Computed values

Compound; System; Method; Remark; Pd 3d5/2 core-level binding energy relative to E_F (calibrated against one experimental peak) [eV]; Pd 3d5/2 core-level shift with respect to the substrate line [eV]
bare Pd(111) surface; "surface Pd atom (bonded to H and 9 Pd, and to Si of the adsorbate; 0.1 Å above the adsorbate-free surface's top heavy atom; one of 3 alike) beside reacted SiH3(NiPr2) (split into C6H14NSi (on Pd) and 3 × H (on Pd)), surface coverage 0.95 nm⁻²"; PBEsol ΔSCF on r2SCAN+rVV10 geometries; "its lab check passed, but had no case like this; other products may be lower"; 335.91; 0.82